First-principles data

compound; space group; functional; mean atomic volume [Å³ per atom]
Br1 I1 Ni1 Se6; P1; LDA; 24.1
strontium yttrium silver selenide (SrYAgSe3); Cmcm; PBEsol; 24.6
rhenium germanide (ReGe); P213; PBEsol; 14.5
intermetallic AgAl5; C2/m; HSE06; 16.6